PBEsol run on W3MoC2 (space group P2/m) finished: DOS within ~0.4 eV of E_F = 0.509 states/eV per atom
HSEsol run on hcp ruthenium finished: DOS within ~0.4 eV of E_F = 0.620 states/eV per atom
r2SCAN+SOC run on monoclinic Zn7Cu4La3 (space group C2/m, monoclinic) finished: DOS within ~0.4 eV of E_F = 0.519 states/eV per atom
BEEF-vdW run on tetragonal ZnNi6Mo (space group P4/mmm, tetragonal) finished: DOS within ~0.4 eV of E_F = 0.779 states/eV per atom
MGGAC run on cubic ZnAg2Mg (space group Fm-3m, cubic), lead replacing magnesium, 1 in 8 finished: DOS within ~0.4 eV of E_F = 0.255 states/eV per atom
mBEEF run on trigonal MoNb2ZrS8 (space group P3m1, trigonal), neutral molybdenum on the sulfur site (site 4 of 8), 36-atom cell (remark: doubtful: a label or description may not fit the structure that was computed) finished: DOS within ~0.4 eV of E_F = 0.330 states/eV per atom, spin polarization near E_F = 19.75 %, M_tot per cell = 1.638 μB, maximum local spin moment = 2.102 μB
PBEsol run on tetragonal Pd2MnHf3 (space group P4mm, tetragonal) finished: DOS within ~0.4 eV of E_F = 0.694 states/eV per atom, spin polarization near E_F = -8.68 %, maximum local spin moment = 3.208 μB
r2SCAN run on tetragonal Nb5Se4 (space group I4/m, tetragonal), lutetium replacing niobium (12-fold site), 1 in 15 finished: DOS within ~0.4 eV of E_F = 0.549 states/eV per atom
LDA run on La6In2N (space group Fm-3m), As substituting for N, 1 in 4 finished: DOS within ~0.4 eV of E_F = 1.004 states/eV per atom
PBEsol run on rhombohedral In4MnMgSe8 (space group R3m, rhombohedral), phosphorus replacing selenium (next to 4 In), 1 in 16 (remark: not the ground state) finished: DOS within ~0.4 eV of E_F = 0.172 states/eV per atom, spin polarization near E_F = 67.82 %, M_tot per cell = 8.937 μB, maximum local spin moment = 4.008 μB
r2SCAN run on rhombohedral Al4Cu2Co (space group R-3m, rhombohedral), neutral aluminum on the copper site, 28-atom cell finished: DOS within ~0.4 eV of E_F = 0.388 states/eV per atom, spin polarization near E_F = -23.99 %, M_tot per cell = 3.573 μB, maximum local spin moment = 1.044 μB
HSE06 run on orthorhombic BiZrHf (space group Pnma, orthorhombic) finished: DOS within ~0.4 eV of E_F = 0.559 states/eV per atom
r2SCAN+rVV10 run on rhombohedral Cr2MnGeSe6 (space group R3, rhombohedral), neutral chromium vacancy (site 2 of 2), 30-atom cell finished: DOS within ~0.4 eV of E_F = 0.373 states/eV per atom, spin polarization near E_F = 45.51 %, M_tot per cell = 25.64 μB, maximum local spin moment = 4.034 μB
vdW-DF3-opt2 run on tetragonal PdRhCa2N (space group P4/mmm, tetragonal), oxygen replacing nitrogen, 1 in 6 finished: DOS within ~0.4 eV of E_F = 0.458 states/eV per atom
LDA run on BaCoGa4 (space group Pmma), Au substituting for Co, 1 in 4 finished: DOS within ~0.4 eV of E_F = 0.412 states/eV per atom
HSE06 run on orthorhombic Al4Ag2MoNb (space group Pmm2, orthorhombic), gold replacing silver (next to 2 Ag, 6 Al, 2 Mo and 2 Nb), 1 in 8 finished: DOS within ~0.4 eV of E_F = 0.496 states/eV per atom
HSE06 run on monoclinic Al5Ni2Zr (space group C2/m, monoclinic), scandium replacing zirconium, 1 in 4 finished: DOS within ~0.4 eV of E_F = 0.223 states/eV per atom
r2SCAN run on Ta2W3C5 (space group Cm) finished: DOS within ~0.4 eV of E_F = 0.482 states/eV per atom
HSE06 run on tetragonal Nb2La2O5S2 (space group I4/mmm, tetragonal), nitrogen replacing oxygen (4-fold site), 10% N (remark: doubtful: the cell isn't fully relaxed) finished: DOS within ~0.4 eV of E_F = 0.187 states/eV per atom
optB88-vdW run on orthorhombic W2CaB6 (space group Immm, orthorhombic), carbon replacing boron (8-fold site), 1 in 18 finished: DOS within ~0.4 eV of E_F = 0.242 states/eV per atom
HSEsol run on Ni3InSn5 (space group P6/mmm) finished: DOS within ~0.4 eV of E_F = 0.445 states/eV per atom
r2SCAN run on orthorhombic NiCrGe (space group Cmcm, orthorhombic), neutral nickel vacancy, 24-atom cell finished: DOS within ~0.4 eV of E_F = 0.471 states/eV per atom, M_tot per cell = 0.002 μB, maximum local spin moment = 3.147 μB
HSE12s run on V3Ni (space group Pm-3n) finished: DOS within ~0.4 eV of E_F = 0.886 states/eV per atom
LDA run on orthorhombic WTiB2 (space group Pmc2_1, orthorhombic) finished: DOS within ~0.4 eV of E_F = 0.219 states/eV per atom
LDA run on hexagonal MoN (molybdenum mononitride) (space group P6_3/mmc, hexagonal), silver replacing molybdenum (site 2 of 2), 1 in 16 finished: DOS within ~0.4 eV of E_F = 0.428 states/eV per atom
PBEsol run on monoclinic Ge2C (space group P2_1, monoclinic), neutral germanium vacancy (next to 4 Ge), 24-atom cell finished: DOS within ~0.4 eV of E_F = 0.202 states/eV per atom
r2SCAN+rVV10 run on monoclinic Ni3Pt4Mo (space group C2/m, monoclinic) finished: DOS within ~0.4 eV of E_F = 1.062 states/eV per atom, spin polarization near E_F = -31.63 %, maximum local spin moment = 0.972 μB
HSE06 run on Nb3S4 (space group P63/m), Ga substituting for Nb, 1 in 12 finished: DOS within ~0.4 eV of E_F = 0.181 states/eV per atom
OFR2 run on C15 Co2Nb finished: DOS within ~0.4 eV of E_F = 1.503 states/eV per atom
HSE06 run on tetragonal Ca5Ba4 (space group I4/mmm, tetragonal) finished: DOS within ~0.4 eV of E_F = 1.207 states/eV per atom
HISS run on Zr2PtSi2 (space group C2/m), Hf substituting for Zr, 1 in 14 finished: DOS within ~0.4 eV of E_F = 0.391 states/eV per atom
r2SCAN+rVV10 run on trigonal Pt2Sn2S3Se5 (space group P3m1, trigonal), gallium replacing platinum (next to 6 Se), 1 in 6 finished: DOS within ~0.4 eV of E_F = 0.194 states/eV per atom